Computed values

When BaBiO3 (C2/m) is calculated with DFT (r2SCAN), the states at the Fermi level per eV per atom of its element (Ba 5d) is 0.014, the states at the Fermi level per eV per atom of its element (Bi 6s) is 0.14, the states at the Fermi level per eV per atom of its element (Bi 6p) is 0.087 and the states at the Fermi level per eV per atom of its element (O 2p) is 0.15.
We ran DFT (r2SCAN) on Nb3V2Ru (Cmmm) and found that its states at the Fermi level per eV per atom of its element (Nb 4d) is 0.61, its states at the Fermi level per eV per atom of its element (V 3d) is 1.12 and its states at the Fermi level per eV per atom of its element (Ru 4d) is 0.36.
We ran DFT (r2SCAN) on Tb5Si3B (P63/mcm) and found that its states at the Fermi level per eV per atom of its element (Tb 5d) is 0.84, its states at the Fermi level per eV per atom of its element (Si 3p) is 0.41 and its states at the Fermi level per eV per atom of its element (B 2p) is 1.09.
We ran DFT (r2SCAN) on tetragonal La2BiNF (I-4m2, tetragonal) and found that its states at the Fermi level per eV per atom of its element (La 5d) is 0.062, its states at the Fermi level per eV per atom of its element (La 4f) is 0.024, its states at the Fermi level per eV per atom of its element (Bi 6s) is 0.011, its states at the Fermi level per eV per atom of its element (Bi 6p) is 0.56, its states at the Fermi level per eV per atom of its element (N 2p) is 0.050 and its states at the Fermi level per eV per atom of its element (F 2p) is 0.003.
When tetragonal LaSc2Al3 (P4/mmm, tetragonal) is calculated with DFT (r2SCAN), the states at the Fermi level per eV per atom of its element (La 5d) is 0.62, the states at the Fermi level per eV per atom of its element (La 4f) is 0.18, the states at the Fermi level per eV per atom of its element (Sc 3d) is 0.55 and the states at the Fermi level per eV per atom of its element (Al 3p) is 0.25.
We ran DFT (r2SCAN) on BaNiAl4 (Pmma) and found that its states at the Fermi level per eV per atom of its element (Ba 5d) is 0.36, its states at the Fermi level per eV per atom of its element (Ni 3d) is 0.25 and its states at the Fermi level per eV per atom of its element (Al 3p) is 0.21.
When cubic Zr6IrSn (Pm-3, cubic) is calculated with DFT (r2SCAN), the states at the Fermi level per eV per atom of its element (Zr 4d) is 1.35, the states at the Fermi level per eV per atom of its element (Ir 5d) is 0.44, the states at the Fermi level per eV per atom of its element (Sn 5s) is 0.046 and the states at the Fermi level per eV per atom of its element (Sn 5p) is 0.18.
When cubic Ti3AgN (Pm-3m, cubic) is calculated with DFT (r2SCAN), the states at the Fermi level per eV per atom of its element (Ti 3d) is 0.76, the states at the Fermi level per eV per atom of its element (Ag 4d) is 0.090 and the states at the Fermi level per eV per atom of its element (N 2p) is 0.027.
We ran DFT (r2SCAN) on tetragonal Au7GeBi2 (P-4m2, tetragonal) and found that its states at the Fermi level per eV per atom of its element (Au 5d) is 0.10, its states at the Fermi level per eV per atom of its element (Ge 4s) is 0.067, its states at the Fermi level per eV per atom of its element (Ge 4p) is 0.51, its states at the Fermi level per eV per atom of its element (Bi 6s) is 0.009 and its states at the Fermi level per eV per atom of its element (Bi 6p) is 0.71.
When monoclinic BaPt4Ge (C2/m, monoclinic) is calculated with DFT (r2SCAN), the states at the Fermi level per eV per atom of its element (Ba 5d) is 0.16, the states at the Fermi level per eV per atom of its element (Pt 5d) is 0.31, the states at the Fermi level per eV per atom of its element (Ge 4s) is 0.066 and the states at the Fermi level per eV per atom of its element (Ge 4p) is 0.21.
When hexagonal Sr3Cu2Zn4 (P-6m2, hexagonal) is calculated with DFT (r2SCAN), the states at the Fermi level per eV per atom of its element (Sr 4d) is 0.81, the states at the Fermi level per eV per atom of its element (Cu 3d) is 0.054 and the states at the Fermi level per eV per atom of its element (Zn 3d) is 0.006.
We ran DFT (r2SCAN) on L21 Ru2CrSn and found that its states at the Fermi level per eV per atom of its element (Ru 4d) is 0.042, its states at the Fermi level per eV per atom of its element (Cr 3d) is 0.065, its states at the Fermi level per eV per atom of its element (Sn 5s) is 0.00 and its states at the Fermi level per eV per atom of its element (Sn 5p) is 0.003.
When orthorhombic Ba2MgAu3 (Fmmm, orthorhombic) is calculated with DFT (r2SCAN), the states at the Fermi level per eV per atom of its element (Ba 5d) is 1.05 and the states at the Fermi level per eV per atom of its element (Au 5d) is 0.051.
When tetragonal La2Pd4Sn3Sb (P-4m2, tetragonal) is calculated with DFT (r2SCAN), the states at the Fermi level per eV per atom of its element (Sb 5p) is 0.35.
When trigonal La9Co2In3 (P-3m1, trigonal) is calculated with DFT (r2SCAN), the states at the Fermi level per eV per atom of its element (La 5d) is 0.82, the states at the Fermi level per eV per atom of its element (La 4f) is 0.10, the states at the Fermi level per eV per atom of its element (Co 3d) is 0.29, the states at the Fermi level per eV per atom of its element (In 5s) is 0.009 and the states at the Fermi level per eV per atom of its element (In 5p) is 0.58.
When Ta3Zn (P4/mmm) is calculated with DFT (r2SCAN), the states at the Fermi level per eV per atom of its element (Ta 5d) is 0.79 and the states at the Fermi level per eV per atom of its element (Zn 3d) is 0.019.
When trigonal SrZrRuO6 (P-31c, trigonal) is calculated with DFT (r2SCAN), the states at the Fermi level per eV per atom of its element (Sr 4d) is 0.081, the states at the Fermi level per eV per atom of its element (Zr 4d) is 0.076, the states at the Fermi level per eV per atom of its element (Ru 4d) is 1.92 and the states at the Fermi level per eV per atom of its element (O 2p) is 0.50.
We ran DFT (r2SCAN) on Y5CoGa2 (Pbam) and found that its states at the Fermi level per eV per atom of its element (Y 4d) is 0.50, its states at the Fermi level per eV per atom of its element (Co 3d) is 0.19, its states at the Fermi level per eV per atom of its element (Ga 4s) is 0.015 and its states at the Fermi level per eV per atom of its element (Ga 4p) is 0.42.
We ran DFT (r2SCAN) on tetragonal HfPd5Zn (P4/mmm, tetragonal) and found that its states at the Fermi level per eV per atom of its element (Hf 5d) is 0.61, its states at the Fermi level per eV per atom of its element (Pd 4d) is 0.15 and its states at the Fermi level per eV per atom of its element (Zn 3d) is 0.008.
When orthorhombic Sc3PdS (Cmcm, orthorhombic) is calculated with DFT (r2SCAN), the states at the Fermi level per eV per atom of its element (Sc 3d) is 0.85, the states at the Fermi level per eV per atom of its element (Pd 4d) is 0.10 and the states at the Fermi level per eV per atom of its element (S 3p) is 0.031.
When tetragonal ScMgPdPt (P4mm, tetragonal) is calculated with DFT (r2SCAN), the states at the Fermi level per eV per atom of its element (Sc 3d) is 0.50, the states at the Fermi level per eV per atom of its element (Pd 4d) is 0.19 and the states at the Fermi level per eV per atom of its element (Pt 5d) is 0.25.
When La5Ru3Al2 (I213) is calculated with DFT (r2SCAN), the states at the Fermi level per eV per atom of its element (La 5d) is 0.56, the states at the Fermi level per eV per atom of its element (La 4f) is 0.073, the states at the Fermi level per eV per atom of its element (Ru 4d) is 0.42 and the states at the Fermi level per eV per atom of its element (Al 3p) is 0.57.
When orthorhombic Ta6Nb5Rh (Immm, orthorhombic) is calculated with DFT (r2SCAN), the states at the Fermi level per eV per atom of its element (Ta 5d) is 0.75, the states at the Fermi level per eV per atom of its element (Nb 4d) is 0.94 and the states at the Fermi level per eV per atom of its element (Rh 4d) is 0.25.
We ran DFT (r2SCAN) on La2RhIn (Cmcm) and found that its states at the Fermi level per eV per atom of its element (La 5d) is 0.72, its states at the Fermi level per eV per atom of its element (La 4f) is 0.075, its states at the Fermi level per eV per atom of its element (Rh 4d) is 0.18, its states at the Fermi level per eV per atom of its element (In 5s) is 0.026 and its states at the Fermi level per eV per atom of its element (In 5p) is 0.67.
When U2Ir2Sn (P4/mbm) is calculated with DFT (r2SCAN), the states at the Fermi level per eV per atom of its element (U 6d) is 0.54, the states at the Fermi level per eV per atom of its element (U 5f) is 2.17, the states at the Fermi level per eV per atom of its element (Ir 5d) is 0.33, the states at the Fermi level per eV per atom of its element (Sn 5s) is 0.034 and the states at the Fermi level per eV per atom of its element (Sn 5p) is 0.27.
When hexagonal Sc4AlC2Sb (P-6m2, hexagonal) is calculated with DFT (r2SCAN), the states at the Fermi level per eV per atom of its element (Sc 3d) is 0.33, the states at the Fermi level per eV per atom of its element (Al 3p) is 0.32, the states at the Fermi level per eV per atom of its element (C 2p) is 0.016, the states at the Fermi level per eV per atom of its element (Sb 5s) is 0.014 and the states at the Fermi level per eV per atom of its element (Sb 5p) is 0.29.
When tetragonal Sr2Ag3ZnGe4 (P-4m2, tetragonal) is calculated with DFT (r2SCAN), the states at the Fermi level per eV per atom of its element (Sr 4d) is 0.27, the states at the Fermi level per eV per atom of its element (Ag 4d) is 0.094, the states at the Fermi level per eV per atom of its element (Zn 3d) is 0.014, the states at the Fermi level per eV per atom of its element (Ge 4s) is 0.048 and the states at the Fermi level per eV per atom of its element (Ge 4p) is 0.53.
When tetragonal V2MoRh3 (P4/mmm, tetragonal) is calculated with DFT (r2SCAN), the states at the Fermi level per eV per atom of its element (V 3d) is 1.50, the states at the Fermi level per eV per atom of its element (Mo 4d) is 0.71 and the states at the Fermi level per eV per atom of its element (Rh 4d) is 0.39.
We ran DFT (r2SCAN) on monoclinic La2Ir2Al3 (C2/m, monoclinic) and found that its states at the Fermi level per eV per atom of its element (La 5d) is 0.64, its states at the Fermi level per eV per atom of its element (La 4f) is 0.079, its states at the Fermi level per eV per atom of its element (Ir 5d) is 0.30 and its states at the Fermi level per eV per atom of its element (Al 3p) is 0.33.
When rhombohedral Zr2Fe2Co15 (R-3m, rhombohedral) is calculated with DFT (r2SCAN), the states at the Fermi level per eV per atom of its element (Zr 4d) is 0.76, the states at the Fermi level per eV per atom of its element (Fe 3d) is 0.49 and the states at the Fermi level per eV per atom of its element (Co 3d) is 0.68.
When orthorhombic HfRhIn (Cmcm, orthorhombic) is calculated with DFT (r2SCAN), the states at the Fermi level per eV per atom of its element (Hf 5d) is 0.44, the states at the Fermi level per eV per atom of its element (Rh 4d) is 0.20, the states at the Fermi level per eV per atom of its element (In 5s) is 0.011 and the states at the Fermi level per eV per atom of its element (In 5p) is 0.17.
We ran DFT (r2SCAN) on Ta3CoB7 (Cmcm) and found that its states at the Fermi level per eV per atom of its element (Ta 5d) is 0.52, its states at the Fermi level per eV per atom of its element (Co 3d) is 1.08 and its states at the Fermi level per eV per atom of its element (B 2p) is 0.13.